Computed values

Calculations on Ca on Ga's site next to Li on Ga's site in beta-Ga2O3 (space group C2/m) (charge -1, on the Ga site with 4 O at 1.84 to 1.87 Å and the Ga site with 6 O at 1.94 to 2.07 Å, atom: Ca with 7 O at 2.16 to 2.89 Å, part of the defect) with HSE06 ΔSCF on r2SCAN geometries (remark: such values missed their lab check, which had only other elements) yield a core-level Ca 2p binding-energy shift (relative to Ca on Ga's site at charge -1) of 0.94 eV.
With r2SCAN+rVV10, we obtain for the band of the O-H stretch of weakly hydrogen-bonded OH bonded to Si (2 modes per cell) at the reacting site before the step O-H* + O-MoOCl3* → (O)2MoOCl2* + HCl (earlier: MoOCl4 binds at O-H and loses Cl as HCl) on amorphous SiO2 with 4.1 OH per nm² (1.5 nm² cell) (remark: one small patch, and a learned potential made the glass) a mean length of the stretching bonds of 0.965 Å, a Cartesian force constant between the bond's two atoms (along the bond) of 47.8 eV/Å² and a hydrogen-bond length from H to Cl or O of 2.42 Å.
With optB88-vdW on rev-vdW-DF2 geometries, we obtain for an ordered monolayer of the phosphonic acid C4H11O3P (R-PO(OH)2 → RPO3H* + H*, R = butyl, H* on a surface anion) on unmodified RuO2 (110) surface (3.4 molecules per nm², 2 per cell) (remark: this kind of calculation missed its lab check; r2SCAN+rVV10's magnetism here may be an artefact; such changes were mostly too negative; noisy by about 0.05 eV; a proton has passed between the heads, so the equation gives their average form; without spin, though the layer may be magnetic) a change in work function on coating of -0.61 eV.
With PBE0-D3(BJ) on r2SCAN+rVV10 geometries, we obtain for the reaction Al-O + HBr → Al-Br + H-O of one molecule with one Al-O bond in amorphous Al3O3N (at one 1.76 Å bond picked as typical, with the attacked Al bonded to 2 O and 2 N, and the leaving O to 3 Al at angles of 93° and 137° to the bond) (remark: barely checked against measurements; a learned potential made the glass; other bonds change too; probably about 0.2 eV too low, to judge by coupled cluster on molecules; the search is unsure in glasses with a metal; the attacked bond doesn't fully break) a transition-state energy (relative to the free gas and the empty glass) of 4.29 eV and an activation barrier (from the molecule's lowest state beside the bond) of 0.20 eV.
With HSE06+D3(BJ)//r2SCAN+rVV10, we obtain for Pt_4 cluster on 1L-MoSe2 (unreacted with the surface) (remark: the same calculation in r2SCAN+rVV10 missed its lab check) an energy of the heaped or upright form less the flat-lying form of -1.41 eV.
Calculations on a Ga atom (bonded to 4 O; 2.78 Å from the defect) at interstitial H (charge -1; as H on metal; nearest metals Zn at 1.7 Å, In at 1.8 Å, Ga at 2.8 Å, In at 3.3 Å and In at 3.4 Å) in amorphous In-Ga-Zn oxide (In:Ga:Zn = 4:1:1) with LAK on r2SCAN geometries (remark: such values missed their lab check; a learned potential made the glass; usually not the lowest form at this charge) yield a quadrupole coupling C_Q of ⁷¹Ga of 10.9 MHz.
With B2GP-PLYP-D3(BJ)//ωB97X-D3(BJ), we obtain for the gas-phase dissociative ionization e⁻ + PdCpH → PdH⁺ + Cp + 2 e⁻ (remark: not checked against measurements) a thermochemical threshold energy at 0 K of 10.91 eV.
Calculations on the reaction Zn-O + HBr → Zn-Br + H-O of one molecule with one Zn-O bond in amorphous InGaZnO4 (lowest found in a search over such bonds) with r2SCAN on r2SCAN+rVV10 geometries (remark: the same calculation in r2SCAN+rVV10 missed its lab check on reaction energies; a learned potential made the glass; the search is unsure in glasses with a metal; the attacked bond doesn't fully break) yield a reaction energy (from the free gas and the empty glass, negative if favourable) of -0.49 eV.
With PBE0-D3(BJ)//ωB97X-D3(BJ), we obtain for the gas-phase ligand exchange Ni(acac)2 + SiH(CH3)3 → NiH(acac) + Si(CH3)3(OC(CH3)(CHC(CH3)(O))) (acac: acetylacetonate) (remark: not checked against measurements; the saddle lies below the separated products; a ground state's spin is unsure) an activation enthalpy at 298 K (from separated reactants, triplet path) of 74.5 kJ/mol.
Calculations on a Mn–Zn defect pair (MnGa–ZnGa) in gallium mononitride (charge -1, spin 2, about Cs symmetry, nucleus: Ga with 4 N at 1.92 to 1.96 Å, 3.16 Å from the atom with the most spin, mean of 2 alike) with DD-PBE0 on HSE06 geometries (remark: the isotropic part lacks core polarization) yield an isotropic ⁶⁹Ga hyperfine coupling a of 10.8 MHz and an axial ⁶⁹Ga hyperfine coupling b (A∥ = a + 2b) of 0.75 MHz.
Calculations on Os migration by the vacancy mechanism in TaN (space group P-62m) (on Ta's site, paired with a vacancy of Ta) with r2SCAN meta-GGA (remark: this method missed its lab check; may not be converged with the cell's size) yield an activation energy of diffusion at a fixed vacancy concentration of 3.34 eV.
With DD-PBE0 on HSE06 geometries, we obtain for a substitutional W impurity at the Ga site (WGa) in gallium monophosphide (charge +1, spin 1, about Td symmetry, nucleus: Ga with 4 P at 2.35 to 2.40 Å, 3.89 Å from the atom with the most spin, mean of 12 alike) (remark: the isotropic part lacks core polarization) an isotropic ⁶⁹Ga hyperfine coupling a of 60.6 MHz and an axial ⁶⁹Ga hyperfine coupling b (A∥ = a + 2b) of 3.83 MHz.
Calculations on an F atom (bonded to C; accepting an H bond from O; one of 2 alike) of intact adsorbed CF2 on hydroxyl-covered MgO(111) bearing 13.1 bridge-bonded OH per nm² (coverage 1.09 per nm²) with r2SCAN on r2SCAN+rVV10 geometries (remark: at best metastable, as a reacted form is lower) yield a Bader charge of F (ground state) of -0.71 e, a Bader charge of F (with the core hole, counting its charge) of 0.04 e and an adsorbate's gain of Bader electrons with the core hole (which overstates the charge transfer) of 0.22.
Calculations on gas-phase ligand exchange between GeH4 and SiCl4 to form GeH3Cl and SiHCl3 with PW6B95-D3(BJ)//ωB97X-D3(BJ) (remark: not checked against measurements) yield an activation enthalpy at 298 K (from separated reactants, singlet path) of 189.2 kJ/mol.
Calculations on C on O's site with added H near the interface of amorphous SiO2 on amorphous InGaZnO4 (2.5 Å into the amorphous InGaZnO4 from interface 2) with HSE06 hybrid DFT (remark: one site in one model; one charge is only metastable; the glass itself may hold the carrier; the passivant doesn't stay bonded at the defect; includes a wider rearrangement of the stack; an unsure charge correction; this method missed its lab check) yield a transition level above valence band of amorphous InGaZnO4 (+7/+6) of 2.75 eV.
Calculations on an N atom (bonded to 1 Al at 1.90 Å and 3 Ga at 1.96 to 1.97 Å; 3.5 Å from the defect's centre; 3.5 Å into the Al0.25Ga0.75N from the interface at the N face (000-1) of Al0.25Ga0.75N) at an N dangling bond (backed by three Ga) with S in place of the N (charge 0; 0.5 Å into the Al0.25Ga0.75N from the interface at the N face (000-1) of Al0.25Ga0.75N) in a stack of Al2O3-on-Al0.25Ga0.75N heterostructure with (0001) substrate orientation with HSE06 hybrid DFT (remark: one small model of the interface; the glass has partly ordered) yield an intrinsic-atomic-orbital (IAO) charge of N (ground state) of -0.90 e.